Computed values

Compound & Space group & System & Theory & Remark & Result \\
\hline
[Ag(CN)2]⁻(aq) & - & linear, singlet, ligand bound by 2 C; ligand, in any protonation state: cyanide & B3LYP-D4/C-PCM with no outer waters & - & bond length from Ag to the ligand's C 2.062 Å \\
acid dissociation C2H6NO2⁺ ⇌ C2H5NO2 + H⁺ in water & - & ligand, in any protonation state: glycinate & r2SCAN-D4/SMD//B3LYP-D4 with no outer waters and a literature proton hydration energy & the same calculation in ωB97M-V/SMD missed its lab check; the method's mean absolute error on like measurements is 3.4 log units & pKa at 25 °C 2.4 \\
amorphous phase of In-Ga-Zn-O with 4:1:1 cation stoichiometry & - & In atom (bonded to 6 O; 2.73 Å from the defect) at interstitial H (charge +1; as a hydroxyl; nearest metals Zn at 2.4 Å, In at 2.5 Å, In at 2.6 Å, In at 2.7 Å and In at 2.7 Å) & r²SCAN & such values missed their lab check, which had only other elements; a learned potential made the glass & quadrupole coupling C_Q of ¹¹⁵In 126 MHz; field-gradient asymmetry η 0.76 \\
cubic diamond (C) & - & platinum substitutional (Pt_C), charge -1, 3 unpaired electrons, no free-carrier scattering, 1e20 defects/cm³ & HSE06 (partly with r2SCAN force constants) + T-matrix and Boltzmann transport & the same calculation in r2SCAN missed its lab check on dopants that give free carriers; leaves out scattering by the defect's spin or reorientation; from a small supercell, whose images affect the defect strongly & reduction of the lattice thermal conductivity at 300 K 82 %; added thermal resistivity at 300 K 1.7 m K/kW \\
pristine monoclinic HfO2(-111) & - & surface Hf atom (bonded to 6 O, and to O of the adsorbate; 1.3 Å below the adsorbate-free surface's top heavy atom) beside the adsorbed product of the step MoO2Cl2 → MoO2Cl* + Cl*, coverage 0.76 per nm² & r2SCAN ΔSCF on r2SCAN+rVV10 geometries & its lab check passed, but had no case like this; its calibration, in a metal, may not carry over; the product may have lower forms; less sure for a transition metal in a compound & core-level Hf 4f7/2 binding energy (from the vacuum level of the adsorbate-free surface, calibrated to one measured line) 21.79 eV \\
hydroxylated α-quartz SiO2(0001) (9.7 geminal silanols/nm²) & - & ordered monolayer of the aminosilane C16H37NSi (O-H* + R-SiMe2(NMe2) → O-SiMe2R* + HNMe2, R = dodecyl), 2.44 molecules per nm², 2 per cell & rev-vdW-DF2 & - & number of gauche bonds in the tails 1 per cell; mean number of bonds to the surface 1 per molecule; mean bond length from the molecule's Si to the surface's O 1.69 Å \\
alpha-Al2O3 & R-3c, #167 & hydrogen interstitial neighboring a calcium-for-aluminum substitution (H_i–Ca_Al), charge +2, C1 symmetry, local vibrational mode: the 2nd highest of 2, a bend or wag of H across its bond to O & PBEsol at r2SCAN's lattice & - & harmonic wavenumber 1241 cm-1 \\
the gas-phase dissociation PtBr(CO)2 → PtBr(CO) + CO & - & - & ωB97M-V//ωB97X-D3(BJ) & not checked against measurements & bond dissociation energy at 0 K 0.84 eV \\